DFT results

1. Au₅Cu (110) (space group P4/mmm), 8.1 Å film: r²SCAN+SOC DOS within ~0.2 eV of EF 0.318 states/eV per atom
2. Pt₅SSe₅Te₄ (space group P3m1), Br(Se) center (site 2 of 5), 1 in 15: r²SCAN+rVV10 DOS within ~0.4 eV of EF 0.326 states/eV per atom
3. TiMo3Se3Te5 (space group P1): LDA DOS within ~0.4 eV of EF 0.468 states/eV per atom
4. RuPt₁₄Pd (space group P4/mmm), V(Pt)⁰ center (site 5 of 5), 32-atom cell: r2SCAN mean outward displacement of first-shell atoms from the defect site -0.068 Å, largest atomic shift in the host crystal 0.104 Å
5. Cs2Li4AsSb (space group Pmm2): rev-vdW-DF2 calculated maximum bandgap in the neighbourhood of the Fermi energy 0.564 eV, calculated energy gap between occupied and unoccupied states 0.564 eV
6. Hf₂Nb₃C₅ (space group C2/m), Ti(Nb) center (site 1 of 2), 1 in 9: SevenNet-l3i5 (machine-learned potential) energy of substitution -0.6 eV
7. HoCuAs₂ (space group P4/nmm): r²SCAN+SOC net spin moment 1.0 Bohr magnetons per atom
8. NiV₂Se₄ (space group P-1): PBEsol (remark: doubtful: the average over energy may be far from the value at the Fermi level itself, and can even change the other way) DOS within ~0.4 eV of EF 0.751 states/eV per atom
9. Hf₃Zr₃CoSb₂ (space group P-62m), V(Sb)⁰ center, 27-atom cell, from the pure elements: HSE06 (remark: doubtful: it includes the strain energy of another functional's geometry) defect formation energy 4.7 eV
10. SnAl₂O₄ (space group Ama2), Cuᵢ⁰ center, 42-atom cell: DD-RSH-CAM calculated maximum bandgap in the neighbourhood of the Fermi energy 3.179 eV, calculated energy gap between occupied and unoccupied states 1.974 eV, total magnetization of the cell 1 Bohr magnetons, highest spin moment of any atom 0.136 Bohr magnetons
11. Cd2HgTe3 (space group Cc), Pb substituting for Hg, 1 in 6: r2SCAN calculated maximum bandgap in the neighbourhood of the Fermi energy 0.517 eV, calculated energy gap between occupied and unoccupied states 0.517 eV
12. CaCdI₄ (space group C2/m), Oᵢ⁰ center, 36-atom cell, from the pure elements: LDA (remark: doubtful: it includes the strain energy of another functional's geometry) defect formation energy -0.6 eV
13. MgBi2O6 (space group P42/mnm), (001) surface, 19.6 Å film: PBEsol calculated band gap 0.0 eV; vs experiment: bulk MgBi2O6 (P42/mnm): optical gap = 1.8 eV (diffuse reflectance)
14. Sc₃Pd₂Al₂Ga₂ (space group Pm): HSE06 DOS within ~0.4 eV of EF 0.445 states/eV per atom
15. Heusler TiCo₂Al (space group Fm-3m), Cr(Co) center, 1 in 16: r2SCAN DOS within ~0.4 eV of EF 0.352 states/eV per atom, DOS spin polarization near EF 81.09 %, total magnetization of the cell 11 Bohr magnetons, highest spin moment of any atom 2.642 Bohr magnetons
16. Zr₂Ta₄Mo₂SiGe₃ (space group C2): PBEsol DOS within ~0.4 eV of EF 0.700 states/eV per atom, mixing enthalpy with respect to Fmm2 ZrTa₂MoSi₂ and Fmm2 ZrTa₂MoGe₂ 0.984 meV per atom